Calculated properties

Formula, Case, Method, Remark, Result
bare TiN (100) substrate, "C atom (bonded to 3 H and C; one of 4 alike) of intact adsorbed Si(OEt)4, coverage 0.86 per nm²", PBEsol ΔSCF on r2SCAN+rVV10 geometries, not checked against measurements; the hole is probably overscreened in this small cell, "core-level C 1s binding-energy shift (relative to C bonded to 3 H and C in gaseous Si(OEt)4, after adding the adsorbate-free surface's work function) -1.50 eV"
clean monoclinic ZrO2(-111) slab, "C atom (bonded to 3 H and N; C-N 1.45 Å; one of 7 alike) of intact adsorbed Hf(NMe2)4, coverage 0.75 per nm²", HSE06 ΔSCF on r2SCAN+rVV10 geometries, not checked against measurements, "C 1s core-level shift (CLS) vs. C bonded to 3 H and N in gas-phase TDMAH, averaged over 8 such atoms -0.59 eV"
"hydroxylated monoclinic HfO2(-111), with 2.3 terminal OH and 2.3 bridging OH per nm²", "C atom (bonded to H, 2 C and Hf; one of 10 alike) of intact adsorbed HfCp2Cl2, coverage 0.76 per nm²", r2SCAN ΔSCF on r2SCAN+rVV10 geometries, not checked against measurements, "core-level C 1s binding-energy shift (relative to C bonded to H, 2 C and Hf in gaseous HfCp2Cl2) -0.93 eV; initial-state part of the C 1s shift (relative to C bonded to H, 2 C and Hf in gaseous HfCp2Cl2) -0.03 eV; final-state (screening) part of the C 1s shift (relative to C bonded to H, 2 C and Hf in gaseous HfCp2Cl2) -0.90 eV"
(101)-oriented α-cristobalite SiO2 with a single-silanol surface concentration of 4.9 × 10¹⁴ cm⁻², "C atom (in C9H17N2O3Zr; bonded to H, 2 C and Zr; C-C 1.38 to 1.42 Å, C-Zr 2.53 Å) of the adsorbed product of the step O-Zr(C5H5)(NMe2)2* + O3 → O-Zr(NMe2)2(C5H5O3)* (earlier: ZrCp(NMe2)3 binds at O-H and loses NMe2 as HNMe2), coverage 0.61 per nm²", PBEsol ΔSCF on r2SCAN+rVV10 geometries, "not checked against measurements; the product may have lower forms; less sure, as electrons probably drifted into a level that the hole pulls down", "core-level shift of C 1s relative to C bonded to H, 2 C and Zr in gaseous ZrCp(NMe2)3 1.09 eV"
Ru(0001) with one fcc-bound H atom per top-layer Ru atom, "C atom (in a molecule with no bond to the surface; bonded to 3 H and Si; one of 3 alike) of intact adsorbed SiMe3(NMe2), coverage 0.99 per nm²", r2SCAN ΔSCF on r2SCAN+rVV10 geometries, not checked against measurements; the hole is probably overscreened in this small cell, "core-level C 1s binding-energy shift (relative to C bonded to 3 H and Si in gaseous SiMe3(NMe2), after adding the adsorbate-free surface's work function) -0.91 eV; final-state contribution to the C 1s core-level shift relative to C bonded to 3 H and Si in gas-phase SiMe3(NMe2) (work function of the adsorbate-free surface added) -1.42 eV"
"SiO2 on the polar planes of SiC (4H polytype, model 4)", C atom (bonded to 1 H at 1.09 Å and 3 C at 1.63 to 1.65 Å; bonded to the added H; 0.9 Å into the 4H-SiC from the interface at the Si face (0001) of 4H-SiC) at a regular C-C bond with added 2 H (charge +2; 0.1 Å into the 4H-SiC from the interface at the Si face (0001) of 4H-SiC) in a stack, PBEsol ΔSCF on HSE06 geometries, "atoms' shifts narrowly missed their lab check; one small model of the interface; a bond of the stack has broken; the named bond stays whole, and another breaks", "C 1s CLS vs. the mean BE inside defect-free 4H-SiC 3.45 eV; C 1s initial-state shift with respect to the average binding energy in the interior of the 4H-SiC without the defect 3.05 eV; screening contribution to the C 1s binding-energy shift, referenced to the average peak position inside the 4H-SiC without the defect 0.40 eV"
"OH/H-terminated Ge(100)-(2×1) (one of each per dimer, all OH on the same side of the dimer row)", "C atom (in C9H21O3Ti; bonded to H, O and 2 C; one of 3 alike) of the adsorbed product of the step O-H* + Ti(OiPr)4 → O-Ti(OiPr)3* + iPrOH, coverage 0.78 per nm²", PBEsol ΔSCF on r2SCAN+rVV10 geometries, not checked against measurements; the product may have lower forms, "core-level C 1s binding-energy shift (relative to C bonded to H, O and 2 C in gaseous Ti(OiPr)4) -0.52 eV"
Ta(110) (clean surface), "C atom (bonded to O and Mo, and to 3 Ta of the surface; one of 4 alike) of intact adsorbed Mo(CO)6, coverage 0.81 per nm²", r2SCAN ΔSCF on r2SCAN+rVV10 geometries, not checked against measurements, "C 1s core-level shift (work function of the adsorbate-free surface added) with respect to C bound to O and Mo in gaseous molybdenum hexacarbonyl -4.34 eV; initial-state part of the C 1s shift (relative to C bonded to O and Mo in gaseous hexacarbonylmolybdenum, after adding the adsorbate-free surface's work function) -0.82 eV; final-state (screening) part of the C 1s shift (relative to C bonded to O and Mo in gaseous hexacarbonylmolybdenum, after adding the adsorbate-free surface's work function) -3.52 eV"